Computed values

compound, system, method, remark, "bulk-referenced out-of-plane strain between cation planes 1 and 2 (labeled from the surface, two-face average) [%]", "bulk-referenced out-of-plane strain between cation planes 2 and 3 (labeled from the surface, two-face average) [%]", "bulk-referenced out-of-plane strain between cation planes 3 and 4 (labeled from the surface, two-face average) [%]", "bulk-referenced out-of-plane strain between cation planes 4 and 5 (labeled from the surface, two-face average) [%]"
free-standing (101) slab of nonpolar orthorhombic (Pbcn) HfO2 with 8 cation layers, "indexed in a 4.9 × 5.7 × 5.2 Å basis, double-sided H2O adsorption, 2 per side per 41 Å² cell", r2SCAN+rVV10, not checked against measurements, -6.7, 4.3, -1.7, 0.5